## CsCd4P3 (space group R-3m), (11-20) surface, 6.5 Å film
r2SCAN results
surface energy: 0.50 J/m²

## ordered Ga0.5Al0.5Sb (space group No. 156), (11-20) facet, 8.8 Å thick layer
PBE results
mean distance to the nearest neighbour: 2.668 Å
distance between the film's outermost nuclei: 7.130 Å
shortest distance between two atoms: 2.649 Å

## Pb2Si4C3Ge3 (space group Cm)
r2SCAN results
remark: doubtful: it includes the strain energy of another functional's geometry
formation energy: 0.46 eV per atom

## Ca3CdO4 (space group No. 65), chlorine atom occupying an oxygen lattice site (next to 5 Ca and 1 Cd), sublattice concentration 1/16
r2SCAN results
substitution energy: 4.08 eV